First-principles data

orthorhombic Pd5In3 in Pbam
functional: r²SCAN
magnetic moment: 0.00 μB per atom

tetragonal PbPr2O2 in I4/mmm
functional: r²SCAN
remark: 4f moments left out
magnetic moment: 0.00 μB per atom

LaRhAuGe2 in P4/nmm
functional: r²SCAN
magnetic moment: 0.00 μB per atom

monoclinic AgCuS3 in C2/c
functional: r²SCAN
magnetic moment: 0.00 μB per atom

cubic Sc4Se3S in Pm-3m
functional: r²SCAN
magnetic moment: 0.00 μB per atom

CuNiV4O12 in C2
functional: r2SCAN+U
remark: the magnetic order is undecided
magnetic moment: 0.17 μB per atom

monoclinic MgZr4N5 in C2/m
functional: r²SCAN
magnetic moment: 0.00 μB per atom

cubic Fe6Ga2B in Fm-3m
functional: r²SCAN
magnetic moment: 1.62 μB per atom

beta-Ga2O3
functional: r2SCANh
magnetic moment: 0.00 μB per atom

monoclinic Hf2Ta2C3 in C2/m
functional: r²SCAN
magnetic moment: 0.00 μB per atom

tetragonal ThTiO4 in I41/a
functional: HSE
magnetic moment: 0.00 μB per atom

BiSbTe3 in R3m
functional: r2SCAN+rVV10
magnetic moment: 0.00 μB per atom

La3BiSe6 in Cmc21
functional: r²SCAN
magnetic moment: 0.00 μB per atom

monoclinic KPt4O8 in C2/m
functional: HSE
magnetic moment: 0.00 μB per atom

monoclinic NaCdSbS3 in C2/c
functional: r2SCAN+rVV10
magnetic moment: 0.00 μB per atom

Ni34Ti3O40 in I4/mmm
functional: r2SCAN+U
magnetic moment: 0.00 μB per atom